Simulation summary

| Compound | Space group | System | Method | Valence band maximum below the vacuum level [eV] |
|---|---|---|---|---|
| diamond cubic Si(110) | Fd-3m, #227 | film thickness: 3.8 Å, termination: H | PBE | 5.11 |